compound, case, method, remark, result
"bare, unpassivated (0001) surface of the α polymorph of Al2O3", "surface Al atom (bonded to 3 O, and to Co of the adsorbate; 0.4 Å above the adsorbate-free surface's top heavy atom) beside the adsorbed product of the step CCTBA → CO* + C11H10Co2O5* (CCTBA dissociates at its Co-C bond), 0.73 nm⁻² coverage", PBEsol ΔSCF on r2SCAN+rVV10 geometries, "its lab check passed, but had no case like this; its calibration, in a metal, may not carry over; the product may have lower forms", "EB(Al 2p3/2) (adsorbate-free surface E_vac = 0, calibrated to one experimental line) 78.10 eV"
uncovered (111) face of aluminum, "surface Al atom (bonded to 9 Al, and to C of the adsorbate; level with the adsorbate-free surface's top heavy atom) beside the adsorbed product of the step Ni(CO)4 → Ni(CO)3* + CO*, 0.91 nm⁻² coverage", RPBE ΔSCF on r2SCAN+rVV10 geometries, "its lab check passed, but had no case like this; the product may have lower forms", "EB(Al 2p3/2) (EF = 0, calibrated to one experimental line) 72.88 eV; Al 2p3/2 core-level shift with respect to the substrate line 0.24 eV"
pristine AlN(10-10), "surface Al atom (bonded to 3 N, and to I of the adsorbate; 0.1 Å below the adsorbate-free surface's top heavy atom) beside reacted SiH2I2 (split into H2ISi (on Al and N) and I (on Al)), 1.08 nm⁻² coverage", r2SCAN ΔSCF on r2SCAN+rVV10 geometries, "its lab check passed, but had no case like this; its calibration, in a metal, may not carry over; other products may be lower", "EB(Al 2p3/2) (adsorbate-free surface E_vac = 0, calibrated to one experimental line) 77.80 eV"